Calculated properties

Formula & Symmetry & System & Theory & Remark & Result \\
\hline
Zn4SnGeO8 & I-4m2 & Bi substituting for Zn, 1 in 8 & SevenNet-l3i5+D3(BJ) (machine-learned potential) & - & substitution energy 2.0 eV \\
ordered Hf$_{0.75}$Zr$_{0.25}$NiGe & Pm, no. 6 & - & PET-OMat-S (machine-learned potential) & - & transverse speed of sound in a polycrystal 2.393 km/s; elastic Debye temperature 320.6 K \\
GaNb$_6$Pd & Pm-3, no. 200 & In-on-Ga substitution, substituted fraction x = 1/4 & BEEF-vdW & - & density of states within about 0.4 eV of the Fermi level 1.214 states/eV per atom \\
HfPtTe$_6$Zr & P3m1, no. 156 & neutral Te vacancy defect (site 3 of 6), 36 atoms per supercell, pure elements as reference & rev-vdW-DF2 & doubtful: it includes the strain energy of another functional's geometry & defect formation energy 3.5 eV \\
ordered Cd$_{0.25}$Hg$_{0.75}$Te & P-4m2, no. 115 & Zn-on-Hg substitution (site 2 of 2), substituted fraction x = 1/12 & DFT-LDA & - & computed gap between filled and empty levels 0.000 eV \\
Zr2RuGa3 & P63/mmc & neutral Ru-on-Zr antisite, 36-atom cell & HSE06 hybrid DFT & - & density of states within about 0.4 eV of the Fermi level 0.381 states/eV per atom \\
AgCa$_2$Ga$_3$Pt$_4$ & P-4m2, no. 115 & - & r2SCAN meta-GGA & - & lattice constant a 4.102 Å; lattice constant c 11.22 Å \\
Ga$_8$PtY$_2$ & P4/mmm, no. 123 & neutral Pt vacancy defect, 44 atoms per supercell, pure elements as reference & SevenNet-0 (machine-learned potential) & - & defect formation energy 2.2 eV \\